InLaPd2 (R-3m, #166)
functional: HISS
minimum optical phonon frequency ω_min at the Γ point (imaginary modes negative): 78.04 cm-1

InPd2 (Fd-3m, #227)
functional: DFT (PBEsol)
minimum optical phonon frequency ω_min at the Γ point (imaginary modes negative): -68.71 cm-1

GaB2NP2 (P3m1)
functional: DFT (r2SCAN)
minimum optical phonon frequency ω_min at the Γ point (imaginary modes negative): 147.2 cm-1
lattice contribution to the thermal conductivity normal to the c axis at 300 K: 152.2 W m⁻¹ K⁻¹

Al4GaPSb4 (R3m, #160), +2% biaxial strain in the (0001) plane
functional: MACE-MPA-0 (machine-learned potential)
minimum optical phonon frequency ω_min at the Γ point (imaginary modes negative): 36.92 cm-1

CdMg3S4 (Pmm2, #25)
functional: DFT (r2SCAN)
minimum optical phonon frequency ω_min at the Γ point (imaginary modes negative): 62.47 cm-1
average high-frequency dielectric constant: 4.124
mean long-wavelength refractive index: 2.031

wurtz-kesterite CZSiS, -2% uniaxial strain along [100]
functional: DFT (r2SCAN)
minimum optical phonon frequency ω_min at the Γ point (imaginary modes negative): 68.00 cm-1
average high-frequency dielectric constant: 6.748
mean long-wavelength refractive index: 2.598

A15 V3Si (Pm-3n), +1.6% uniaxial strain along [111], other dimensions held
functional: DFT (r2SCAN)
minimum optical phonon frequency ω_min at the Γ point (imaginary modes negative): 108.7 cm-1

CuMnSe2 (P-4m2, #115)
functional: r2SCAN+rVV10
minimum optical phonon frequency ω_min at the Γ point (imaginary modes negative): 103.0 cm-1